CuInF4 [Cmmm], +3.6% shear strain between [010] and [100]
functional: DFT (PBE)
highest spin magnetic moment among all atomic sites: 0.147 μ_B
E_strained − E_unstrained: 0.358 meV/atom
shear stress τ: 0.220 GPa

NaFeSn2O6 [C2/c, No. 15], ferromagnetically ordered
functional: DFT (PBEsol)
highest spin magnetic moment among all atomic sites: 3.978 μ_B